Computed values

crystal, space group, case, functional, remark, result
self-trapped holes (a peroxide at charge +2) in amorphous In-Ga-Zn oxide (In:Ga:Zn = 1:3:2), -, "on atoms within a few Å of an O site at the top of the valence band, originally bonded to Zn at 1.89 Å, Zn at 1.98 Å, In at 2.04 Å", r2SCAN meta-GGA, "a learned potential made the glass; not checked against measurements, and a related check on crystals missed; a single hole may be bound too weakly; one site in one model; the holes would rather be in the valence band", charge-state transition level (+/2+) under the CBM 1.73 eV; charge-state transition level (+/2+) referenced to the VBM -0.14 eV
AlN(0001) with 0.75 ML NH₂ + 0.25 ML NH₃ on the surface Al atoms, -, "reaction Ru(acac)2(CO)2 → Ru(acac)2(CO)* + CO (Ru(acac)2(CO)2 = bis(acetylacetonato)dicarbonylruthenium), 1.00 nm² supercell, gas pressure 10 Pa", transition-state theory on ωB97M-V//r2SCAN+rVV10, r2SCAN+rVV10 missed its lab check on sticking probabilities; crowded by its periodic images; the polar slab has an unscreened field; with estimated vibrations, "log10 of the surface reaction rate constant relative to the adsorbed state, k in s⁻¹, T = 250 °C -5.2"
YF₃ (010), -, "reaction Y* + 3 F* + CH4(g) → Y vacancy + YF2(CH3)(g) + HF(g) at a top Y atom (originally bonded to 8 F), lateral cell area of 1.66 nm²", rev-vdW-DF2//r2SCAN+rVV10, r2SCAN+rVV10 missed its lab check on which materials etch, "overall reaction energy, normalized per atom removed 8.27 eV"
N on Se's site in free-standing monolayer SnSe (puckered), -, -, r2SCAN+rVV10, "a lower bound, as the guest's own compounds aren't counted; not checked against measurements", "E_f (q = 0, Sn-rich, μ_N from N₂ gas) 1.77 eV; E_f (q = 0, Se-rich, μ_N from N₂ gas) 2.42 eV"
the reaction CH3* → CH2* + H* on Ni(111), -, -, RPBE//rev-vdW-DF2, -, E_a from the adsorbed reactant 0.73 eV
alpha-quartz SiO₂, -, "sodium interstitial (Naᵢ), charge 0, spin 1/2, about C1 symmetry, nucleus: Na with 6 O at 2.18 to 2.42 Å, part of the defect, 2.71 Å from the atom with the most spin", HSE06 hybrid DFT, this charge is never the stable one; the isotropic part lacks core polarization, ²³Na A-tensor eigenvalue with the smallest absolute value 6.89 MHz; A(²³Na) principal component of intermediate magnitude 6.98 MHz; ²³Na HFC principal value A_i (largest in magnitude) 8.31 MHz
"hydroxylated bixbyite In2O3(111), with 3.4 bridging OH per nm²", -, "reaction OH* + aniline → NHPh* + H2O (surface group's replacement), 1.78 nm² cell", RPBE//r2SCAN+rVV10, not checked against measurements; the product isn't quite the equation's, ΔE_rxn from the separated reactants to the separated products 0.84 eV; energy change from separated reactants to products still adsorbed on the surface 0.24 eV; desorption energy of the gaseous product 0.61 eV
CHCHCHC* dissociation to CCHCHC* + H* at the (110) surface of molybdenum, -, -, harmonic transition-state theory on optB88-vdW//rev-vdW-DF2, the same calculation in rev-vdW-DF2 missed its lab check on barriers, "log10 k_fwd (s⁻¹) at 200 °C 7.0; log10 k_fwd (s⁻¹) at 300 °C 8.1; log10 k_fwd (s⁻¹) at 400 °C 8.9; log₁₀(k_−1/s⁻¹), reverse step, per site with θ = 1 for each reacting adsorbate, T = 300 °C 4.6"
the gas-phase dissociative ionization e⁻ + Si(allyl)Me3 → Si(allyl)Me2⁺ + CH3 + 2 e⁻, -, -, CCSD(T)//ωB97X-D3(BJ), not checked against measurements, thermodynamic threshold energy at 0 K 9.82 eV
amorphous In-Ga oxide (In:Ga = 1:1), -, "O atom (neighbours Ga at 1.82 Å (which has 4 O), Ga at 1.93 Å (5 O), In at 2.20 Å (5 O)), defect-free, quenched sample 2", LAK ΔSCF on r2SCAN geometries, not checked against measurements; a learned potential made the glass, "O 1s chemical shift in binding energy, referenced to the average of all O sites in the defect-free film -0.03 eV"
Si(100)-(2×1):Cl with Cl–Si–Si–Cl dimers, -, "Hf atom (in F4Hf; bonded to 4 F, and to Cl of the surface) of reacted HfF4 (turned into ClF4Hf (with Cl from the slab, on Si)), adsorption density 0.85 nm⁻²", PBEsol ΔSCF on r2SCAN+rVV10 geometries, "its lab check passed, but had no case like this; its calibration, in a metal, may not carry over; other products may be lower; less sure, as electrons probably drifted into a level that the hole pulls down; less sure for a transition metal in a compound", BE(Hf 4f7/2) relative to E_vac of the surface prior to adsorption (single-line experimental calibration) 22.51 eV
amorphous oxide with a metal composition of In:Ga:Zn = 10:1:1, -, "O atom (bonded to 4 In; to 3 In and 1 Zn without the defect; 2.72 Å from the defect) at interstitial H (charge -1; as a hydroxyl; nearest metals In at 2.6 Å, Ga at 2.6 Å, Ga at 2.8 Å, In at 2.8 Å and In at 3.1 Å)", r2SCAN meta-GGA, "not checked against measurements; a learned potential made the glass; it may ionize in a larger cell; metals trap two of the electrons, and in HSE06 such forms are almost never as stable as charge +1; includes a lasting rearrangement of the glass; without the cell's charged background, about 0.2 eV higher per unit of positive charge; with the core hole its sign may differ", initial-state oxygen 1s core-electron binding energy minus its mean value in the film without defects 0.03 eV; initial-state O 1s core-level binding energy shift relative to the same atom in the defect-free structure -0.48 eV
MoOCl₄* dissociation into MoOCl₃* and Cl* on the Si-terminated (112) surface of tetragonal MoSi₂ with 19.4 preadsorbed Mo atoms per nm², -, simulation cell of 1.24 nm² in the surface plane, rev-vdW-DF2, this method missed its lab check on clean surfaces' barriers; the surface itself rearranges; the layer rearranges into a lower form than its reference; an adsorbed state may be short-lived; it may split as it lands; the saddle has no imaginary mode on a rigid slab; an earlier saddle may be higher, E_a from the adsorbed reactant 0.07 eV
adlayer of ScCp on Sc/Si-terminated ScSi(010) (axes c < a < b), -, simulation cell of 1.6 nm² in the surface plane, RPBE//rev-vdW-DF2, not checked against measurements; lies above a mixture of thinner and denser layers in rev-vdW-DF2, "average formation energy per adsorbed species at 1.3 per square nanometre, referred to solid scandium and the gases CH₄ and H₂ 5.44 eV; average formation energy per adsorbed species at 1.9 per square nanometre, referred to solid scandium and the gases CH₄ and H₂ 5.34 eV"
second transition state in the aqueous cleavage of the Si-O bond of Si(OH)3-OAl(OH)3⁻ (a cluster model of a silicate of Al) by OH⁻, -, "3 further explicit waters, etchant at 1 mol/L, associative path; at this point: H transfer", ωB97M-V/SMD//B3LYP-D4, continuum solvation is poor at so high a charge, Wiberg bond index of the Si–O bond to the leaving group 0.44; IAO-derived charge of the silicon center 1.85 e; charge of the departing O atom in the intrinsic atomic orbital basis -0.96 e
Al, Fm-3m, "Pd migration by the vacancy mechanism, path: the lowest for long-range travel, on Al's site, paired with a vacancy of Al", DFT (PBEsol), a rival form or path lies close; this method missed its lab check, "activation volume for migration (positive when the barrier increases with pressure) 5.2 Å³; dE_m/dε for in-plane biaxial strain, (111) plane (ε > 0 in tension, min. over orientations) -51 meV/%; dE_m/dε for in-plane biaxial strain, (111) plane (ε > 0 in tension, max. over orientations) -9 meV/%; (∂E_m/∂ε)_min over orientations, uniaxial stress along [100], tension positive -43 meV/%; max. dE_m/dε over orientations (uniaxial stress ∥ [100], tensile ε > 0) 10 meV/%"